PBE+U gives LiAgCr2O4 [P63/mmc] a highest spin moment of any atom of 2.980 μB.